Computed values

r2SCAN+rVV10 with HSE06 band edges run on tetragonal Mo3B2(100) on top of cubic TlBr(110) (remark: this method failed a lab check: a barrier's change between two metals on one substrate) finished: electron barrier = -0.103 eV, hole barrier = 1.95 eV
r2SCAN+rVV10 with HSE06 band edges run on tetragonal CuAl2(211) on top of hexagonal InGaO3(0001) (remark: this method failed a lab check: a barrier's change between two metals on one substrate) finished: electron barrier = -0.336 eV, hole barrier = 3.63 eV
r2SCAN with HSE06 band edges run on InGaP2(110) contacted by PtSi (remark: this method failed a lab check: a barrier's change between two contacts on one III–V crystal; this method failed a lab check: a barrier's change between two nitrides or other such compounds on Si or Ge) finished: electron barrier = 0.878 eV, hole barrier = 0.856 eV
r2SCAN+rVV10 with HSE06 band edges run on face-centered cubic Al(111) on top of orthorhombic BiNbO4(010) (remark: this method failed a lab check: a barrier's change between two metals on one substrate) finished: electron barrier = 1.47 eV, hole barrier = 2.67 eV
r2SCAN+rVV10 with HSE06 band edges run on Im-3m Nb(110) on P21/m V2O5(001) (remark: this method failed a lab check: a barrier's change between two metals on one substrate) finished: electron barrier = 0.233 eV, hole barrier = 2.60 eV
r2SCAN+rVV10 with HSE06 band edges run on NiAs-type RhTe(10-10) on top of cubic ZnGa2O4(100), fit 2 (remark: this method failed a lab check: a barrier's change between two metals on one substrate) finished: electron barrier = 0.668 eV, hole barrier = 3.75 eV
r2SCAN+rVV10 with HSE06 band edges run on monolayer ZrNCl on TaC(100) (remark: this method failed a lab check: a barrier's change between two contacts, against spectra) finished: electron barrier = 0.0317 eV, hole barrier = 2.85 eV
r2SCAN+rVV10 with HSE06 band edges run on monoclinic NbTe2(20-1) on top of rhombohedral RbNdO2(0001) (remark: this method failed a lab check: a barrier's change between two metals on one substrate; 4f levels left out) finished: electron barrier = 4.05 eV, hole barrier = 0.738 eV
r2SCAN+rVV10 with HSE06 band edges run on Ta(110) on LaScO3(001) (orthorhombic perovskite structure) finished: electron barrier = 1.86 eV
r2SCAN+rVV10 with HSE06 band edges run on face-centered cubic Pd(110) on top of cubic BeS(110) (remark: this method failed a lab check: a barrier's change between two metals on one substrate) finished: electron barrier = 1.89 eV, hole barrier = 2.19 eV
r2SCAN+rVV10 with HSE06 band edges run on tetragonal Ba2Nb5O9(001) on top of cubic Rb2O(111) (remark: this method failed a lab check: a barrier's change between two metals on one substrate) finished: electron barrier = 0.858 eV, hole barrier = 1.89 eV
r2SCAN+rVV10 with HSE06 band edges run on hexagonal WB2(0001) on top of tetragonal TlInSe2(100) (remark: this method failed a lab check: a barrier's change between two metals on one substrate) finished: electron barrier = 0.130 eV, hole barrier = 0.819 eV
r2SCAN+rVV10 with HSE06 band edges run on cubic CoGa(111) on top of M'-type GdTaO4(010) (remark: this method failed a lab check: a barrier's change between two metals on one substrate; 4f levels left out) finished: electron barrier = 1.10 eV, hole barrier = 4.50 eV
r2SCAN+rVV10 with HSE06 band edges run on face-centered cubic Al(100) on top of rhombohedral NdAlO3(01-12), fit 3 (remark: this method failed a lab check: a barrier's change between two metals on one substrate; 4f levels left out) finished: electron barrier = 2.21 eV, hole barrier = 3.46 eV
r2SCAN+rVV10 with HSE06 band edges run on V(110) on a LiF(001) (rock salt type) substrate finished: electron barrier = 4.95 eV
r2SCAN+rVV10 with HSE06 band edges run on hexagonal Mg(0001) on top of triclinic Mg2V2O7(001) (remark: this method failed a lab check: a barrier's change between two metals on one substrate) finished: electron barrier = 0.412 eV, hole barrier = 3.81 eV